Calculated properties

trigonal MoCr4C4N [P321] by DFT-r2SCAN => ΔHf -0.07 eV atom⁻¹
orthorhombic RaAg2GeS4 [I222] by r2SCAN+rVV10 => ρ 5.51 g/cc, energy above the convex hull of competing phases -28 meV per atom, cohesive energy 3.96 eV atom⁻¹
orthorhombic WMoO6 [Pmn21] by r2SCAN+rVV10 => magnetic moment 0.00 μB per atom
cubic Ta2Co3Rh3(211) slab [Im-3m] by DFT-r2SCAN => surface energy σ 2.73 J/m2
tetragonal PrRu2Si2(104) slab [P4/nmm] by DFT-r2SCAN => surface energy σ 1.55 J/m2
tetragonal Cs2ZnSnSe4 [I-42m] by r2SCAN+rVV10 => ΔHf -1.01 eV atom⁻¹
tetragonal YNiRh2B [P4/mmm] by DFT-r2SCAN => magnetic moment 0.00 μB per atom
monoclinic Na7La8NS14 [Cm] by DFT-r2SCAN => ρ 3.82 g/cc, energy above the convex hull of competing phases 19 meV per atom, cohesive energy 4.92 eV atom⁻¹
orthorhombic Cs2ZrSnTe4(100) slab [Pbcm] by r2SCAN+rVV10 => surface energy σ 0.29 J/m2
Sc4Zr3N8 [R-3m] by DFT-HSE06 => calculated band gap 0.19 eV
Ba3Sn2O7 [I4/mmm], (001) surface by the study of adsorption in HSE06 (starting from r2SCAN+rVV10's structures) => energy of adsorption of CO from the Heyd–Scuseria–Ernzerhof (HSE06) functional -0.11 eV
rhombohedral Mg9Ge2S8 [R3m] by DFT-HSE06 => calculated band gap 1.18 eV
monoclinic Mg6Ti9N16 [P2/m] by DFT-r2SCAN => ρ 4.25 g/cc, energy above the convex hull of competing phases 32 meV per atom, cohesive energy 5.73 eV atom⁻¹
rhombohedral Ni5Ge3 [R-3m] by DFT-r2SCAN => ρ 8.09 g/cc, energy above the convex hull of competing phases 164 meV per atom, cohesive energy 4.47 eV atom⁻¹, DOS at the Fermi level 0.63 per eV per atom
rhombohedral CdTiO3 [R3c] by DFT-r2SCAN => ΔHf -2.52 eV atom⁻¹ [lab value: CdTiO3 (α): formation enthalpy -294.42 kcal/mol (298 K)]
MnAu6Al2 [C2/m], (310) surface, slab: large by DFT-r2SCAN => hydrogen adsorption energy calculated with the r²SCAN functional -0.05 eV, CO adsorption energy using the regularized-restored SCAN (r²SCAN) functional -0.63 eV, E_ads(H) − E_ads(CO) (r²SCAN) 0.58 eV